DFT results

r2SCAN+rVV10 run on amorphous SiO2 with 4.1 OH/nm², reaction O-H* + RuO4 → O-RuO3(OH)* at a full inhibitor layer of trimethoxy(phenyl)silane (bound by SiPh(OMe)3 + H* → SiC8H11O2* + CH4O; 2.1 per nm²), less one molecule per cell,, 1.45 nm² surface unit cell (remark: not checked against measurements; a lower path may exist; one patch of a glass that a learned potential made; the reference layer relaxed to a lower form; the slab has a lower form) finished: energy of the transition state with respect to the separated reactants = 0.91 eV, transition-state energy relative to the adsorbed state = 1.51 eV, inhibitor-induced shift in transition-state energy (inhibited minus uninhibited surface, each at its best site) = 0.27 eV
ωB97M-V//r2SCAN+rVV10 run on amorphous HfO2 with 6.7 OH/nm², reaction O-H* + Ru(tmm)(CO)3 → O-Ru(CO)3(tmm·H)* (Ru(tmm)(CO)3 = tricarbonyl(trimethylenemethane)ruthenium) at a full inhibitor layer of trimethoxy(propyl)silane (bound by Si(nPr)(OMe)3 + H* → SiC5H13O2* + CH4O; 2.5 per nm²), less one molecule per cell,, 1.19 nm² surface unit cell (remark: not checked against measurements; one patch of a glass that a learned potential made) finished: energy of the transition state with respect to the separated reactants = 1.05 eV, transition-state energy relative to the adsorbed state = 1.78 eV, inhibitor-induced shift in transition-state energy (inhibited minus uninhibited surface, each at its best site) = 0.49 eV
rev-vdW-DF2//r2SCAN+rVV10 run on clean Mo(110) surface, reaction [C4H4N]* + Mo(CO)6 → [C4H4N]Mo(CO)5* + CO at a full inhibitor layer of pyrrole (bound by pyrrole → C4H4N* + ½ H2; 4.6 per nm²), 1.54 nm² surface unit cell (remark: not checked against measurements) finished: energy of the transition state with respect to the separated reactants = 0.58 eV, transition-state energy relative to the adsorbed state = 1.07 eV, energy of the adsorbed products relative to the separated reactants = 0.06 eV, reaction energy including product desorption, relative to the separated reactants = 0.08 eV
r2SCAN+rVV10 run on bare W(110), reaction [C4H12NSi]* + Zr(NMe2)4 → NMe2* + [C4H12NSi]Zr(NMe2)3* (Zr(NMe2)4 = tetrakis(dimethylamido)zirconium) at a full inhibitor layer of bis(dimethylamino)dimethylsilane (bound by SiMe2(NMe2)2 → SiC4H12N* + C2H6N*; 1.3 per nm²), 1.48 nm² cell (remark: not checked against measurements; from a constrained structure, not a true saddle) finished: energy of the transition state with respect to the separated reactants = 2.12 eV, transition-state energy relative to the adsorbed state = 2.92 eV
r2SCAN+rVV10 run on amorphous Al2O3 with 7.2 OH per nm², reaction O-H* + MoO2Cl2 → O-MoO2Cl* + HCl at a full inhibitor layer of isopropanol (bound by iPrOH + OH* → C3H7O* + H2O; 3.6 per nm²), less one molecule per cell,, 1.11 nm² cell (remark: not checked against measurements; one patch of a glass that a learned potential made; the slab has a lower form) finished: energy of the transition state with respect to the separated reactants = -0.15 eV, transition-state energy relative to the adsorbed state = 1.12 eV, energy of the adsorbed products relative to the separated reactants = -0.48 eV, reaction energy including product desorption, relative to the separated reactants = -0.24 eV
optB88-vdW//r2SCAN+rVV10 run on clean (100)-oriented TiN surface, reaction [CH3O]* + Ru(EtCp)(dmpd) → dmpd* + [CH3O]Ru(EtCp) (Ru(EtCp)(dmpd) = (2,4-dimethylpentadienyl)(ethylcyclopentadienyl)ruthenium) at a full inhibitor layer of trimethoxy(propyl)silane (bound by Si(nPr)(OMe)3 → SiC5H13O2* + CH3O*; 1.7 per nm²), 1.78 nm² surface unit cell (remark: not checked against measurements; from a constrained structure, not a true saddle) finished: energy of the transition state with respect to the separated reactants = 4.35 eV
r2SCAN+rVV10 run on β-Si3N4(0001) with 6.0 OH and 6.0 NH per nm², carrying the product of Ru(dmbd)(CO)3 → Ru(dmbd)(CO)2* + CO, reaction Ru(dmbd)(CO)2* + H2 → Ru(dmbd)(CO)(H2)* + CO, 1.50 nm² cell (remark: not checked against measurements; the reference surface relaxed to a lower form; the slab has a lower form) finished: energy of the transition state with respect to the separated reactants = 1.58 eV, largest local barrier along the path, from an on-path minimum = 1.76 eV, energy of the adsorbed products relative to the separated reactants = 1.33 eV, reaction energy including product desorption, relative to the separated reactants = 1.42 eV, E_des of the gaseous product = 0.09 eV
r2SCAN+rVV10 run on bare Cu(111), reaction Ru(tmm)(CO)3 → Ru(tmm)(CO)2* + CO* (Ru(tmm)(CO)3 = tricarbonyl(trimethylenemethane)ruthenium) at a full inhibitor layer of acetylacetone (enol) (bound by Hacac → C5H7O2* + ½ H2; 2.7 per nm²), 1.48 nm² cell (remark: not checked against measurements; the inhibitors move aside, over an unknown barrier; the top may be a constrained point on the way into the layer) finished: energy of the transition state with respect to the separated reactants = 0.27 eV, inhibitor-induced shift in transition-state energy (inhibited minus uninhibited surface, each at its best site) = 1.03 eV
optB88-vdW//r2SCAN+rVV10 run on clean Ru(0001) surface, reaction Ru(dmbd)(CO)3 → C9H9O3Ru* + H* (by C-H scission; Ru(dmbd)(CO)3 = tricarbonyl(2,3-dimethylbutadiene)ruthenium) at a full inhibitor layer of ethanol (bound by EtOH → C2H5O* + ½ H2; 5.7 per nm²), 1.57 nm² surface unit cell (remark: not checked against measurements; an unconfirmed saddle; the inhibitors move aside, over an unknown barrier) finished: energy of the transition state with respect to the separated reactants = 1.41 eV, transition-state energy relative to the adsorbed state = 2.01 eV, inhibitor-induced shift in transition-state energy (inhibited minus uninhibited surface, each at its best site) = 4.28 eV
rev-vdW-DF2//r2SCAN+rVV10 run on Cu2O(100) with 5.6×10¹⁴ cm⁻² bridging OH (copper native oxide model), reaction HfCl4 → HfCl3* + Cl* at a full inhibitor layer of acetylacetone (enol) (bound by Hacac + OH* → C5H7O2* + H2O; 2.8 per nm²), 1.43 nm² surface unit cell (remark: not checked against measurements; from a constrained structure, not a true saddle; the top may be a constrained point on the way into the layer) finished: energy of the transition state with respect to the separated reactants = 0.37 eV, inhibitor-induced shift in transition-state energy (inhibited minus uninhibited surface, each at its best site) = 1.18 eV
r2SCAN+rVV10 run on amorphous GeO2, reaction Ge-O + H2O → Ge-OH + H-O of one molecule with one Ge-O bond, at one 1.76 Å bond picked as typical, with the attacked Ge bonded to 4 O, and the leaving O to 2 Ge at an angle of 126° to the bond (remark: barely checked against measurements; a learned potential made the glass; probably about 0.2 eV too low, to judge by coupled cluster on molecules; the highest of 2 saddles) finished: energy of the transition state with respect to the separated reactants (free molecule and glass) = 0.70 eV
rev-vdW-DF2//r2SCAN+rVV10 run on hydroxylated m-ZrO2(-111) surface (4.5 bridging OH/nm²), reaction O-H* + Mo(C6H6)2 → O-Mo(C6H6)(C6H6·H)*, 1.33 nm² surface unit cell (remark: r2SCAN+rVV10 missed its lab check on barriers; a lower path may exist; a structure isn't fully relaxed; from a constrained structure, not a true saddle) finished: energy of the transition state with respect to the separated reactants = 1.97 eV
optB88-vdW//r2SCAN+rVV10 run on amorphous Ta2O5 with 4.7 OH/nm², reaction MoCl5 → MoCl4* + Cl* at a full inhibitor layer of acetylacetone (enol) (bound by Hacac + OH* → C5H7O2* + H2O; 3.1 per nm²), 1.27 nm² surface unit cell (remark: not checked against measurements; from a constrained structure, not a true saddle; one patch of a glass that a learned potential made; other bonds change too; the slab has a lower form) finished: energy of the transition state with respect to the separated reactants = -0.55 eV, transition-state energy relative to the adsorbed state = 0.63 eV
r2SCAN on r2SCAN+rVV10 geometries run on non-crystalline TiO2, reaction Ti-O + HF → Ti-F + H-O of one molecule with one Ti-O bond, scissile bond of 1.79 Å chosen to give a low-energy product, attacked Ti center 5-fold coordinated by O, departing O 2-fold by Ti with a bond angle of 138° (remark: barely checked against measurements; a learned potential made the glass; other bonds change too; probably about 0.2 eV too low, to judge by coupled cluster on molecules; the search is unsure in glasses with a metal; the attacked bond doesn't fully break) finished: energy of the transition state with respect to the separated reactants (free molecule and glass) = 0.44 eV, ΔE‡ relative to the molecule's lowest minimum beside the bond = 0.61 eV
rev-vdW-DF2//r2SCAN+rVV10 run on wurtzite CoO(0001) with 5.7 bridging OH per nm² (a model of cobalt's native oxide), reaction Ru(EtCp)2 → C14H17Ru* + H* (by C-H scission, and then H2O leaves to the gas; Ru(EtCp)2 = bis(ethylcyclopentadienyl)ruthenium) at a full inhibitor layer of acetylacetone (enol) (bound by Hacac + OH* → C5H7O2* + H2O; 2.8 per nm²), less one molecule per cell,, 1.40 nm² cell (remark: not checked against measurements; an unconfirmed saddle; this method nearly closes the oxide's gap) finished: energy of the transition state with respect to the separated reactants = 0.54 eV, transition-state energy relative to the adsorbed state = 1.24 eV, inhibitor-induced shift in transition-state energy (inhibited minus uninhibited surface, each at its best site) = 0.33 eV
rev-vdW-DF2//r2SCAN+rVV10 run on clean Pt(111) surface, reaction Hf(NMe2)4 → C8H23HfN4* + H* (by C-H scission; Hf(NMe2)4 = tetrakis(dimethylamido)hafnium) at a full inhibitor layer of acetylacetone (enol) (bound by Hacac → C5H7O2* + ½ H2; 2.4 per nm²), less one molecule per cell,, 1.67 nm² surface unit cell (remark: not checked against measurements) finished: energy of the transition state with respect to the separated reactants = -0.64 eV, transition-state energy relative to the adsorbed state = 0.40 eV, inhibitor-induced shift in transition-state energy (inhibited minus uninhibited surface, each at its best site) = 2.13 eV, energy of the adsorbed products relative to the separated reactants = -1.20 eV
r2SCAN+rVV10 run on a-MoO3 surface (4.1 OH nm⁻²) representing the native oxide of molybdenum, reaction O-H* + Mo(cht)(CO)3 → O-Mo(CO)3(cht·H)* (Mo(cht)(CO)3 = tricarbonyl(cycloheptatriene)molybdenum), 1.46 nm² surface unit cell (remark: this method missed its lab check on barriers; its electronic state is in doubt; one patch of a glass that a learned potential made) finished: energy of the transition state with respect to the separated reactants = 0.89 eV